Calculated properties

Q: What does r²SCAN give for an unsupported (110) film with a thickness of 3.1 nm, made of ScAl in #221 (13-atomic-layer-thick film)?
A: The N(E$_F$) is 0.430 states/(eV atom).

Q: What does r2SCAN+rVV10 give for FE-phase HfO$_2$ (Pca21) with [Y] = 6.25% of cation sites, compensating [V_O] = 1.56% of O sites and the dopants filling consecutive cation c-planes one by one (zero stress, Hf$_{30}$Y$_2$O$_{63}$ supercell, homogeneous switching with the polar and spacer layers exchanging roles)?
A: The average relative displacement of anions and cations on polarization reversal is 0.538 angstrom and the effective charge of an anion over its travel is -1.95 e.

Task: estimate the RPBE result for an individual Al adatom on Ag(111) at +1.5% (tensile) in-plane biaxial strain (remark: the same calculation in r2SCAN+rVV10 missed its lab check on metal adatoms).
Answer: adatom binding energy relative to the free atom (negative = bound) -2.055 eV

Q: What does DD-PBE0 on HSE06 geometries give for Li on Al's site next to O on N's site in wurtzite AlN in P63mc (charge +1, spin 1, about Cs symmetry, nucleus: Al with 4 N at 1.87 to 1.89 Å, 1.89 Å from the atom with the most spin, mean of 2 alike, the higher in isotropic coupling's size of 2 such) (remark: the isotropic part lacks core polarization)?
A: The ²⁷Al isotropic hyperfine coupling constant is -13.3 MHz and the ²⁷Al dipolar hyperfine coupling b (A$_∥$ = a$_{iso}$ + 2b) is 0.46 MHz.